Calculated properties

1. Cmcm MgTi$_{2}$O$_{5}$(110)/Pca2$_{1}$ ZrO$_{2}$(100) junction: r2SCAN+rVV10 work of separation 1.50 J/m², shortest distance across 1.90 Å, interface dipole -0.913 eV